{"compound": "tetragonal Mg2Cu2BiSb", "space_group": "#115", "method": "r2SCAN", "heat of formation [eV atom⁻¹]": -0.24}